Computed values

formula, symmetry, case, method, remark, result
zinc-blende InP, -, "Te substitutional on P (Te_P), q = +1, no scattering by free electrons or holes", PBEsol (partly with r²SCAN force constants) + T-matrix and Boltzmann transport, the same calculation in r2SCAN missed its lab check on dopants that give free carriers; the defect's scattering is probably a little low, "lattice thermal conductivity (LTC) with 1 × 10^17 defects/cm^3 at T = 300 K 50.8 W/m·K; phonon heat conductivity for 1 × 10¹⁸ defects per cubic centimetre at 300 K 48.0 W/m·K; phononic thermal conductivity at 300 K with 1 × 10¹⁹ defects per cubic centimetre 37.1 W/m·K; kph (300 K, defect conc. 1e20 cm⁻³) 21.7 W/m·K; lattice thermal conductivity at 300 K for a defect concentration of 1 × 10²¹ cm⁻³ 9.86 W/m·K"
c-BN, -, "Na at an interstitial site (Na_i), 1E20 defects/cc, defect charge +1, free-carrier scattering off", PBEsol (partly with r²SCAN force constants) + T-matrix and Boltzmann transport, the same calculation in r2SCAN missed its lab check on dopants that give free carriers; the defect's scattering is probably a little low, phonon thermal conductivity at 300 K including only the defect's force-constant perturbation and not its mass 364 W/m·K
4H-SiC, -, "Mo substitutional on C (Mo_C), polytype 4H, h site of the C sublattice, uncharged, Mo relaxed off-center like a vacancy-adjacent interstitial, mean over directions", HSE06 (partly with r²SCAN force constants) + T-matrix and Boltzmann transport, "the same calculation in r2SCAN missed its lab check; from a small supercell, whose images affect the defect strongly", "lattice thermal conductivity (LTC) with 1 × 10^17 defects/cm^3 at T = 300 K 467 W/m·K; phonon heat conductivity for 1 × 10¹⁸ defects per cubic centimetre at 300 K 436 W/m·K; phononic thermal conductivity at 300 K with 1 × 10¹⁹ defects per cubic centimetre 310 W/m·K; kph (300 K, defect conc. 1e20 cm⁻³) 145 W/m·K"
bromellite (BeO), -, "Hf substitutional on Be (Hf_Be), defect charge +2, conc. 1E20 cm-3, w/o free-carrier scattering, directional avg.", r²SCAN + T-matrix and Boltzmann transport, "this method missed its lab check on dopants that give free carriers; the defect's scattering is probably a little low; rough, as an atom is too loosely held to be harmonic", "κL (300 K, boundary MFP 20 nm) 40.8 W/m·K; κL (300 K, boundary MFP 100 nm) 79.9 W/m·K; κL (300 K, boundary MFP 1000 nm) 107 W/m·K"
Si-I, -, "H at an interstitial site (H_i), q = -1, no scattering by free electrons or holes", r²SCAN + T-matrix and Boltzmann transport, this method missed its lab check on dopants that give free carriers, "lattice thermal conductivity (LTC) with 1 × 10^17 defects/cm^3 at T = 300 K 165 W/m·K; phonon heat conductivity for 1 × 10¹⁸ defects per cubic centimetre at 300 K 164 W/m·K; phononic thermal conductivity at 300 K with 1 × 10¹⁹ defects per cubic centimetre 157 W/m·K; kph (300 K, defect conc. 1e20 cm⁻³) 124 W/m·K; lattice thermal conductivity at 300 K for a defect concentration of 1 × 10²¹ cm⁻³ 70.6 W/m·K"
beta-Si3N4, -, "S substitutional on N (S_N), isotropic average, 1 × 10²⁰ cm⁻³ defects of charge +1 at the N(2c) site on the C3 axis, excluding scattering by free carriers", PBEsol (partly with r²SCAN force constants) + T-matrix and Boltzmann transport, the same calculation in r2SCAN missed its lab check on dopants that give free carriers; the defect's scattering is probably a little low; this method makes the pure crystal's conductivity far too high, "κL (300 K, boundary MFP 20 nm) 18.4 W/m·K; κL (300 K, boundary MFP 100 nm) 37.7 W/m·K; κL (300 K, boundary MFP 1000 nm) 68.6 W/m·K"
wurtzite AlN, P6_3mc, "W at an interstitial site (W_i), neutral charge state, defect density 1×10²⁰ cm⁻³", HSE06 (partly with r²SCAN force constants) + T-matrix and Boltzmann transport, "the same calculation in r2SCAN missed its lab check; from a small supercell, whose images affect the defect strongly", "κL (⊥ c, 300 K) 78.7 W/m·K; lattice contribution to the thermal conductivity in the c direction at 300 K 86.3 W/m·K"
rutile SnO2, P4_2/mnm, "Sb substitutional on Sn (Sb_Sn), defect charge +1, conc. 1E20 cm-3, w/o free-carrier scattering, directional avg.", PBEsol (partly with r²SCAN force constants) + T-matrix and Boltzmann transport, the same calculation in r2SCAN missed its lab check on dopants that give free carriers; the defect's scattering is probably a little low, "κL (300 K, boundary MFP 20 nm) 10.5 W/m·K; κL (300 K, boundary MFP 100 nm) 19.7 W/m·K; κL (300 K, boundary MFP 1000 nm) 30.3 W/m·K"
tetragonal GeO2, -, "Si substitutional on Ge (Si_Ge), uncharged defects, mean over crystal directions", PBEsol (partly with r²SCAN force constants) + T-matrix and Boltzmann transport, the same calculation in r2SCAN missed its lab check, "lattice thermal conductivity (LTC) with 1 × 10^17 defects/cm^3 at T = 300 K 44.9 W/m·K; phonon heat conductivity for 1 × 10¹⁸ defects per cubic centimetre at 300 K 44.9 W/m·K; phononic thermal conductivity at 300 K with 1 × 10¹⁹ defects per cubic centimetre 44.5 W/m·K; kph (300 K, defect conc. 1e20 cm⁻³) 41.5 W/m·K; lattice thermal conductivity at 300 K for a defect concentration of 1 × 10²¹ cm⁻³ 29.2 W/m·K"
zinc-blende AlP, -, "Ge substitutional on Al (Ge_Al), 1E20 defects/cc, defect charge +1, free-carrier scattering off", r²SCAN + T-matrix and Boltzmann transport, this method missed its lab check on dopants that give free carriers; the defect's scattering is probably a little low, "κL (300 K, boundary MFP 20 nm) 12.1 W/m·K; κL (300 K, boundary MFP 100 nm) 26.0 W/m·K; κL (300 K, boundary MFP 1000 nm) 45.2 W/m·K"
monoclinic HfO2, P2_1/c, "As substitutional on Hf (As_Hf), direction-averaged, defect charge -1, carrier-phonon scattering not included", HSE06 (partly with r²SCAN force constants) + T-matrix and Boltzmann transport, the same calculation in r2SCAN missed its lab check on dopants that give free carriers; the defect's scattering is probably a little low; the host's anharmonic force constants fit less well than usual, "lattice thermal conductivity (LTC) with 1 × 10^17 defects/cm^3 at T = 300 K 13.1 W/m·K; phonon heat conductivity for 1 × 10¹⁸ defects per cubic centimetre at 300 K 13.0 W/m·K; phononic thermal conductivity at 300 K with 1 × 10¹⁹ defects per cubic centimetre 12.9 W/m·K; kph (300 K, defect conc. 1e20 cm⁻³) 11.7 W/m·K; lattice thermal conductivity at 300 K for a defect concentration of 1 × 10²¹ cm⁻³ 7.39 W/m·K"
B4 ZnO, -, "La substitutional on Zn (La_Zn), 1E20 defects/cc, defect charge +1, free-carrier scattering off", HSE06 (partly with r²SCAN force constants) + T-matrix and Boltzmann transport, the same calculation in r2SCAN missed its lab check on dopants that give free carriers; the defect's scattering is probably a little low, "κL (⊥ c, 300 K) 28.3 W/m·K; lattice contribution to the thermal conductivity in the c direction at 300 K 29.2 W/m·K"
bixbyite In2O3, Ia-3, "K substitutional on In (K_In), In(S6) site, q = -2, without phonon-carrier scattering, n_def = 1e20 cm⁻³", HSE06 (partly with r²SCAN force constants) + T-matrix and Boltzmann transport, the same calculation in r2SCAN missed its lab check on dopants that give free carriers, lattice thermal conductivity at 300 K with defect scattering from the mass difference only 12.4 W/m·K
B3 AlAs, -, "Fe substitutional on Al (Fe_Al), neutral charge state, spin moment 5 μB, defect density 1×10²⁰ cm⁻³", HSE06 (partly with r²SCAN force constants) + T-matrix and Boltzmann transport, the same calculation in r2SCAN missed its lab check; leaves out scattering by the defect's spin or reorientation, lattice thermal conductivity at 300 K with defect scattering from the mass difference only 76.0 W/m·K; phonon thermal conductivity at 300 K with defect-induced force-constant changes but no mass difference 63.5 W/m·K
wurtzite InN, -, "O substitutional on N (O_N), 1E20 defects/cc, defect charge +1, free-carrier scattering off", r²SCAN + T-matrix and Boltzmann transport, this method missed its lab check on dopants that give free carriers; the defect's scattering is probably a little low, "κL (⊥ c, 300 K) 95.3 W/m·K; lattice contribution to the thermal conductivity in the c direction at 300 K 102 W/m·K"
wurtzite GaN, P63mc, "Bi on Ga's site, neutral, 1e20 defects/cm³", HSE06 (partly with r²SCAN force constants) + T-matrix and Boltzmann transport, the same calculation in r2SCAN missed its lab check, "κL (⊥ c, 300 K) 79.2 W/m·K; lattice contribution to the thermal conductivity in the c direction at 300 K 75.6 W/m·K"